{"formula": "SnZrSi2O7", "sg": "C2, No. 5", "case": "with the lattice vectors of SnZrGe2O7", "xc": "hybrid DFT (HSE06)", "calculated minimum direct energy gap [eV]": 4.225}
{"formula": "Cu2HgBr2I2", "sg": "P1, No. 1", "xc": "WC", "lowest zone-centre optic mode frequency (negative when imaginary) [cm^-1]": 30.42}
{"formula": "rock-salt BaO", "sg": "Fm-3m", "case": "+1% biaxial strain in the (110) plane", "xc": "hybrid DFT (HSE06)", "V/N [Å3/atom]": 21.4}
{"formula": "HfNbCN", "sg": "I41md, No. 109", "xc": "BLYP", "N(E) within ~0.2 eV of EF [states/eV per atom]": 0.302}
{"formula": "BaPdGeSi2", "sg": "I4mm, No. 107", "xc": "PET-OMAD-S (machine-learned potential)", "arithmetic mean of the Voigt and Reuss shear moduli [GPa]": 42.67, "E_VRH [GPa]": 108.5, "elastic constant C11 [GPa]": 124.1, "elastic constant C12 [GPa]": 57.63, "elastic constant C13 [GPa]": 56.53, "elastic constant C33 [GPa]": 123.4}
{"formula": "Mg3Y3AuSi2", "sg": "P-62m, No. 189", "xc": "WC", "calculated bandgap [eV]": 0.00}
{"formula": "BaPdGa", "sg": "P-6m2, No. 187", "xc": "HISS", "lowest zone-centre optic mode frequency (negative when imaginary) [cm^-1]": 74.37}
{"formula": "SnV3C2Ge2", "sg": "Pmm2, No. 25", "xc": "optB88-vdW", "net magnetization [μ_B/atom]": 0.15}
{"formula": "Hg6S3Se2Te", "sg": "P31m", "xc": "M06-2X", "calculated minimum direct energy gap [eV]": 2.352}
{"formula": "TaNbRh4Al6", "sg": "I4/mmm, No. 139", "xc": "DFT (r2SCAN)", "ρ_calc [g/cm3]": 8.188, "avg. NN distance rNN [Å]": 2.611, "cell length a [Å]": 4.164, "c-axis length [Å]": 19.82, "mean separation ⟨d⟩ between niobium and its 12 closest neighbors [Å]": 2.884, "mean separation ⟨d⟩ between tantalum and its 12 closest neighbors [Å]": 2.884}
{"formula": "Al2S2Se", "sg": "Imm2, No. 44", "xc": "PBEsol+D3(BJ)", "directional harmonic mean hole mass ⟨1/mh*⟩⁻¹ [mₑ]": 0.790}
{"formula": "LaYPS", "sg": "R3m", "xc": "optB88-vdW", "enthalpy of formation [eV per atom]": -2.07}
{"formula": "Al6NP2As3", "sg": "P3m1, No. 156", "xc": "DFT (r2SCAN)", "electron effective mass m* [mₑ]": 0.22}
{"formula": "MgZn4SeTe4", "sg": "R3m, No. 160", "xc": "PET-MAD-S 1.6 (machine-learned potential)", "V/N [Å3/atom]": 28.3}
{"formula": "B2CSe", "sg": "I-42d", "xc": "DFT (r2SCAN)", "lowest zone-centre optic mode frequency (negative when imaginary) [cm^-1]": 248.6}
{"formula": "Ti2WRu", "sg": "Fm-3m, No. 225", "xc": "hybrid DFT (HSE06)", "lowest zone-centre optic mode frequency (negative when imaginary) [cm^-1]": 154.9}